According to r2SCAN+D3(BJ)-ATM+SOC, InGaN2 (I-42d) (remark: doubtful: it includes the strain energy of another functional's geometry) has a formation energy from the elements of -0.4 eV/atom.
According to PBE+U, Ba2V3O9 (P21) has a formation energy from the elements of -2.8 eV/atom.